DFT results

Na3TaSe2S2 (Fmm2, no. 42); r2SCAN; average Se nearest-neighbor distance 2.402 Å
SbSeS (Cm); r2SCAN+D3(BJ); average Se nearest-neighbor distance 2.405 Å; average S nearest-neighbor distance 2.346 Å
AcAg2BSe3S (P1, no. 1); r2SCAN; average Se nearest-neighbor distance 2.084 Å
Mg2Se3S (Pm); r2SCAN; average Se nearest-neighbor distance 2.327 Å; average S nearest-neighbor distance 2.256 Å